Simulation summary

The (010) surface of ScVO4 (P2/c) (5.2 Å film) was studied in DFT-HSE06, where its surface energy γ equals 0.0 J m⁻².
The (110) surface of Mg5LaAg4 (P4/mmm) (9.3 Å film) was studied in DFT-HSE06 (remark: doubtful: it includes the strain energy of another functional's geometry), where its surface energy γ equals 0.8 J m⁻².
The (10-10) surface plane of beta-beryllium nitride (film thickness 7.4 Å) was studied in DFT-PBEsol, where its surface energy γ equals 1.9 J m⁻².
Within PET-OMAD-S (machine-learned potential), the (11-20) surface plane of KNCO (No. 160) (film thickness 12.5 Å) is found to have a surface energy γ of 0.2 J m⁻².
Within DFT-r2SCAN, the (10-11) surface plane of Ir2RuSi2 (No. 164) (film thickness 11.4 Å) is found to have a surface energy γ of 2.2 J m⁻².
The (100) surface plane of stannite InZn2CuS4 (film thickness 5.4 Å) was studied in DFT (LDA) (remark: doubtful: it includes the strain energy of another functional's geometry), where its surface energy γ equals 1.5 J m⁻².
The (110) surface plane of AuPtCa2 (No. 123) (film thickness 12.4 Å) was studied in DFT-r2SCAN, where its surface energy γ equals 0.8 J m⁻².
Within HISS, the (11-20) surface plane of MgB (No. 166) (film thickness 7.8 Å) (remark: doubtful: it includes the strain energy of another functional's geometry) is found to have a surface energy γ of 1.8 J m⁻².
The (100) surface of Au2Ag8In (C2/m) (14.2 Å film) was studied in SevenNet-0 (machine-learned potential), where its surface energy γ equals 0.8 J m⁻².
Within WC, the (110) surface of LaPtAuGa2 (P4/nmm) (8.7 Å film) (remark: doubtful: it includes the strain energy of another functional's geometry) is found to have a surface energy γ of 1.3 J m⁻².
Within DFT-r2SCAN, the (11-20) surface plane of SnPbMgSe3 (No. 156) (film thickness 6.2 Å) is found to have a surface energy γ of 0.5 J m⁻².
The (100) surface of Pt2NiCu3 (C2/m) (15.6 Å film) was studied in DFT-PBEsol, where its surface energy γ equals 2.2 J m⁻².